compound & symmetry & case & theory & ionization energy [eV] \\
\hline
(100) Ge₅Si surface & Imm2 & 8.0 Å film, hydrogen-capped & HSE06 & 4.91 \\
wulfenite (PbMoO₄) & - & (001) surface, 9.2 Å film & PBE & 7.15 \\